First-principles data

| crystal | system | functional | remark | result |
|---|---|---|---|---|
| Co(0001), with a full layer of H in fcc hollows | tricarbonyl(trimethylenemethane)ruthenium adsorbed, 0.84 nm² cell, gas at 10 Pa | transition-state theory on r2SCAN+rVV10 | not checked against measurements; another reaction may be faster | log10 of the fractional coverage of physisorbed or chemisorbed intact molecules in equilibrium with the gas at 250 °C, not counting reactions -8.8 |
| clean C54-TiSi2(001) | dimethylbis(methylcyclopentadienyl)hafnium adsorbed, 1.57 nm² cell, gas at 10 Pa | transition-state theory on optB88-vdW//r2SCAN+rVV10 | not checked against measurements; includes a rearrangement of the surface; the slab has a lower form | log10 of the fractional coverage of physisorbed or chemisorbed intact molecules in equilibrium with the gas at 250 °C, not counting reactions 0.0 |
| amorphous TiO2 film surface with an areal OH density of 4.1/nm² | inhibitor layer of trimethoxy(propyl)silane (bound by Si(nPr)(OMe)3 + H* → SiC5H13O2* + CH4O), 1.46 nm² cell | optB88-vdW//r2SCAN+rVV10 | r2SCAN+rVV10 missed its lab check on layers' densities and losses; one patch of a glass that a learned potential made; sensitive to the site | saturated surface coverage, with filling stopped when sites run out or the energy gain per further molecule is more than 0.9 eV below that of the first 2.7 molecules per nm² |
| H-terminated Si0.5Ge0.5(100)-(2×1) (one H per dimer atom) | reaction GeCl4 → GeCl3* + Cl*, 1.22 nm² cell | r2SCAN+rVV10 | this method missed its lab check on barriers; one random arrangement of the alloy; other bonds change too | ΔE‡ (from the adsorbed state) 1.58 eV; transition-state energy relative to the separated reactants 1.22 eV |
| bare W(110) slab | H2O adsorbed on a full inhibitor layer of aniline (bound by aniline → C6H6N* + ½ H2; 2.7 per nm²), 1.48 nm² cell | transition-state theory on optB88-vdW//r2SCAN+rVV10 | r2SCAN+rVV10 missed its lab check on layers' densities and losses | Arrhenius activation energy Ea,des for desorption of the intact molecule, T = 250 °C 0.27 eV; log10 of the molecular desorption rate constant in s⁻¹ at 150 °C 12.0; log10 of the molecular desorption rate constant in s⁻¹ at 250 °C 12.7; log10 of the molecular desorption rate constant in s⁻¹ at 350 °C 13.1 |
| H-passivated 4H-SiC(0001) with one H atom per top-layer Si | reaction Si-H* + MoF6 → Si-F* + MoHF5, 0.98 nm² cell | rev-vdW-DF2//r2SCAN+rVV10 | r2SCAN+rVV10 missed its lab check on barriers; an electron probably moves on adsorption; on the hexagonally stacked one of this polytype's two terraces | ΔE‡ (from the adsorbed state) 1.37 eV |
| amorphous Al2O3 film surface with an areal OH density of 7.2/nm² | reaction O-H* + MoO2(acac)2 → O-MoO2(acac)* + Hacac (MoO2(acac)2 = bis(acetylacetonato)dioxomolybdenum) at a full inhibitor layer of acetic acid (bound by AcOH + OH* → C2H3O2* + H2O; 5.4 per nm²), 1.11 nm² cell | optB88-vdW//r2SCAN+rVV10 | not checked against measurements; one patch of a glass that a learned potential made; the inhibitors move aside, over an unknown barrier; the reference layer relaxed to a lower form; the slab has a lower form | transition-state energy relative to the separated reactants 1.43 eV; reaction energy to the adsorbed products, relative to the separated reactants 0.66 eV; overall reaction energy, separated reactants to separated products 0.40 eV |
| clean NiAl(110) surface | reaction Hf(NEtMe)4 → Hf(NEtMe)3* + NEtMe* (Hf(NEtMe)4 = tetrakis(ethylmethylamido)hafnium), 0.92 nm² cell, gas at 10 Pa | transition-state theory on r2SCAN+rVV10 | this method missed its lab check on sticking probabilities; crowded by its periodic images | base-10 logarithm of the Arrhenius A factor for reaction from the adsorbed precursor state in s⁻¹ at 250 °C 12.9; log10(k/s⁻¹) from the adsorbed state at 250 °C 7.8 |
| amorphous MoO3 surface bearing 4.1 OH groups per square nanometer, a model of the native oxide on Mo metal | tricarbonyl(trimethylenemethane)ruthenium adsorbed on a full inhibitor layer of bis(dimethylamino)dimethylsilane (bound by SiMe2(NMe2)2 + H* → SiC4H12N* + C2H7N; 2.0 per nm²), 1.46 nm² cell | HSE06-D3(BJ)//r2SCAN+rVV10 | not checked against measurements; one patch of a glass that a learned potential made | molecular adsorption energy (negative if bound) -0.54 eV |
| bare Cu(111) slab | reaction AlEt3 → AlEt2* + Et* (AlEt3 = triethylaluminium) at a full inhibitor layer of butanethiol (bound by BuSH → C4H9S* + ½ H2; 6.1 per nm²), 1.48 nm² cell | optB88-vdW//r2SCAN+rVV10 | not checked against measurements; a surface atom is drawn up, over an unknown barrier; includes a rearrangement of the surface; the inhibitors move aside, over an unknown barrier | reaction energy to the adsorbed products, relative to the separated reactants 1.09 eV |
| clean TiN(100) surface | reaction [CH3O3S]* + Mo(CO)6 → [CH3O3S]Mo(CO)5* + CO at a full inhibitor layer of methanesulfonic acid (bound by MeSO3H → CH3SO3* + ½ H2; 5.6 per nm²), less one molecule per cell,, 1.78 nm² cell | optB88-vdW//r2SCAN+rVV10 | not checked against measurements | transition-state energy relative to the separated reactants 0.43 eV; ΔE‡ (from the adsorbed state) 1.42 eV; reaction energy to the adsorbed products, relative to the separated reactants -0.39 eV; overall reaction energy, separated reactants to separated products 0.52 eV |
| methyl-terminated amorphous SiO2 with residual OH (2.8 Si-CH3 and 1.4 OH per nm²), a model of SiOCH | reaction O-[C3H9Si]* + Si(NCO)4 → O-Si(NCO)3* + [C3H9Si]NCO at a full inhibitor layer of (dimethylamino)trimethylsilane (bound by SiMe3(NMe2) + H* → SiC3H9* + C2H7N; 0.7 per nm²), 1.45 nm² cell | r2SCAN+rVV10 | not checked against measurements; one patch of a glass that a learned potential made; the slab may have a lower form | transition-state energy relative to the separated reactants 1.63 eV; ΔE‡ (from the adsorbed state) 2.40 eV; reaction energy to the adsorbed products, relative to the separated reactants -0.82 eV; overall reaction energy, separated reactants to separated products -0.43 eV |
| monoclinic HfO2(001) after amination to coverages of 3.8 nm⁻² bridging NH2 and 3.8 nm⁻² bridging OH | tetrakis(dimethylamido)hafnium adsorbed, 1.06 nm² cell, gas at 10 Pa | transition-state theory on optB88-vdW//r2SCAN+rVV10 | not checked against measurements; crowded by its periodic images; the slab has a lower form | log10 of the fractional coverage of physisorbed or chemisorbed intact molecules in equilibrium with the gas at 250 °C, not counting reactions -8.0 |
| β-Si3N4(0001) with 6.0 OH and 6.0 NH per nm², carrying the product of O-H* + Mo(PhEt)2 → O-Mo(PhEt)(PhEt·H)* | H2 adsorbed, 1.50 nm² cell | transition-state theory on ωB97M-V//r2SCAN+rVV10 | not checked against measurements; the reference surface relaxed to a lower form; the slab has a lower form | log10 of the molecular desorption rate constant in s⁻¹ at 150 °C 12.8; log10 of the molecular desorption rate constant in s⁻¹ at 250 °C 12.8; log10 of the molecular desorption rate constant in s⁻¹ at 350 °C 12.8; log10 of the molecular desorption rate constant in s⁻¹ at 450 °C 12.8 |
| bare Ru(10-10) | MoO2Cl2 adsorbed on a full inhibitor layer of aniline (bound by aniline → C6H6N* + ½ H2; 3.3 per nm²), less one molecule per cell,, 0.92 nm² cell | transition-state theory on r2SCAN+rVV10 | not checked against measurements; r2SCAN+rVV10's magnetism here may be an artefact; with estimated vibrations | Arrhenius activation energy Ea,des for desorption of the intact molecule, T = 400 °C 2.45 eV; log10 of the desorption prefactor of the molecularly adsorbed species in s⁻¹ at 400 °C 17.4; log10 of the molecular desorption rate constant in s⁻¹ at 250 °C -6.2; log10 of the molecular desorption rate constant in s⁻¹ at 400 °C -0.9; log10 of the molecular desorption rate constant in s⁻¹ at 550 °C 2.4 |
| bare β-Mo2N(001) versus amorphous HfO2 with 6.7 OH per nm² | initial uptake of MoO2Cl2 with no inhibitor, precursor at 10 Pa | transition-state theory on rev-vdW-DF2//r2SCAN+rVV10 (no better than guessing on published processes) | this method missed its lab check on sticking probabilities; first steps on ideal surfaces, not a film's selectivity; one patch of a glass that a learned potential made; the slab has a lower form; this approach missed its lab check on selectivity; uptake on Mo2N(001) may be too high | orders of magnitude in uptake-rate ratio, Mo2N(001) over HfO2, at 250 °C 0.0; orders of magnitude in uptake-rate ratio, Mo2N(001) over HfO2, at 400 °C 0.1; orders of magnitude in uptake-rate ratio, Mo2N(001) over HfO2, at 550 °C 0.4 |
| AlN(0001), with NH2 on three in four of the top Al atoms and NH3 on the rest, carrying the product of Mo(C6H6)2 → Mo(C6H6)* + C6H6 | reaction Mo(C6H6)* + H2 → Mo(H2)* + C6H6 (with the co-reactant's H-H bond parted), 1.00 nm² cell, gas at 10 Pa | transition-state theory on rev-vdW-DF2//r2SCAN+rVV10 | not checked against measurements; a lower path may exist; from a constrained structure, not a true saddle; its electronic state is in doubt; the polar slab has an unscreened field; the precursor's own reaction is doubtful; with estimated vibrations | log10 of the net rate per site in s⁻¹ at 150 °C, ignoring competing reactions -17.4; log10 of the net rate per site in s⁻¹ at 250 °C, ignoring competing reactions -13.3; log10 of the net rate per site in s⁻¹ at 350 °C, ignoring competing reactions -10.6; log10 of the net rate per site in s⁻¹ at 450 °C, ignoring competing reactions -8.6 |
| bare Pt(111) | reaction C4H7O* + H2O → butanal + OH* at a full inhibitor layer of butanal (bound by butanal → C4H7O* + ½ H2; 5.4 per nm²), 1.67 nm² cell, gas at 10 Pa | transition-state theory on r2SCAN+rVV10 | this method missed its lab check on layers' densities and losses | Arrhenius parameter Ea for the rate constant from the adsorbed state at 250 °C 1.48 eV; base-10 logarithm of the Arrhenius A factor for reaction from the adsorbed precursor state in s⁻¹ at 250 °C 12.2; log10(k/s⁻¹) from the adsorbed state at 250 °C -2.1; log10 of the back-reaction rate constant in s⁻¹ at 250 °C 7.6; base-10 logarithm of the reactive sticking coefficient, 250 °C -16.9 |
| bare Ir(111) | reaction HfCl4 → HfCl3* + Cl* at a full inhibitor layer of aniline (bound by aniline → aniline*; 1.3 per nm²), less one molecule per cell,, 1.59 nm² cell, gas at 10 Pa | transition-state theory on r2SCAN+rVV10 | not checked against measurements; with estimated vibrations | Arrhenius parameter Ea for the rate constant from the adsorbed state at 250 °C 0.54 eV; base-10 logarithm of the Arrhenius A factor for reaction from the adsorbed precursor state in s⁻¹ at 250 °C 13.1; log10(k/s⁻¹) from the adsorbed state at 250 °C 7.9; log10 of the back-reaction rate constant in s⁻¹ at 250 °C 10.2; log10(r_fwd / s⁻¹) per site at 250 °C, reverse reaction neglected 4.1 |
| Si(100)-(2×1) surface with one NH2 and one H per dimer and all NH2 groups aligned on one side of the row | reaction N-H* + Hf(MeCp)2Me(OMe) → N-Hf(MeCp)2(OMe)* + CH4 (Hf(MeCp)2Me(OMe) = methoxo(methyl)bis(methylcyclopentadienyl)hafnium), 1.18 nm² cell, gas at 10 Pa | transition-state theory on ωB97M-V//r2SCAN+rVV10 | r2SCAN+rVV10 missed its lab check on sticking probabilities | log10 of the back-reaction rate constant in s⁻¹ at 250 °C -8.9; base-10 logarithm of the reactive sticking coefficient, 250 °C -10.9 |
| hydroxylated monoclinic ZrO2(-111), with 4.5 bridging OH per nm², carrying the product of Ru(chd)(CO)3 → Ru(chd)(CO)2* + CO | reaction Ru(chd)(CO)2* + H2 → Ru(chd)(CO)2(H2) (which leaves the surface), 1.33 nm² cell, gas at 10 Pa | transition-state theory on ωB97M-V//r2SCAN+rVV10 | not checked against measurements | log10 of the net rate per site in s⁻¹ at 150 °C, ignoring competing reactions -4.6; log10 of the net rate per site in s⁻¹ at 250 °C, ignoring competing reactions -2.9; log10 of the net rate per site in s⁻¹ at 350 °C, ignoring competing reactions -1.8; log10 of the net rate per site in s⁻¹ at 450 °C, ignoring competing reactions -0.9 |
| O-precovered Mo(110) (θ = 0.5 ML, threefold hollows, 2×1 structure) | reaction MoCl5 → MoCl4* + Cl* at a full inhibitor layer of (dimethylamino)trimethylsilane (bound by SiMe3(NMe2) → SiC3H9* + C2H6N*; 1.1 per nm²), 1.82 nm² cell | r2SCAN+rVV10 | not checked against measurements; other bonds change too; the inhibitors move aside, over an unknown barrier | reaction energy to the adsorbed products, relative to the separated reactants -3.61 eV |
| bare c-TaN(100) (distorted) | reaction MoO2Cl2 → MoO2Cl* + Cl* at a full inhibitor layer of pyridine (bound by pyridine → C5H4N* + ½ H2; 5.2 per nm²), less one molecule per cell,, 1.54 nm² cell, gas at 10 Pa | transition-state theory on rev-vdW-DF2//r2SCAN+rVV10 | not checked against measurements; a lower path may exist; from a constrained structure, not a true saddle; its electronic state is in doubt; the ideal slab's distortion is peculiar to this cell; the product can fall back, so it assumes a further step that takes 1 s; the top may be a constrained point on the way into the layer; with estimated vibrations | log10 of the net rate per site in s⁻¹ at 250 °C, ignoring competing reactions -6.8; log10 of the net rate per site in s⁻¹ at 400 °C, ignoring competing reactions -3.5; log10 of the net rate per site in s⁻¹ at 550 °C, ignoring competing reactions -2.7 |
| wurtzite CoO(0001) with 5.7 bridging OH per nm² (a model of native cobalt oxide) | reaction Mo(C6H6)2 → C12H11Mo* + H* (by C-H scission), 1.40 nm² cell | r2SCAN+rVV10 | not checked against measurements; a structure isn't fully relaxed | reaction energy to the adsorbed products, relative to the separated reactants 0.73 eV |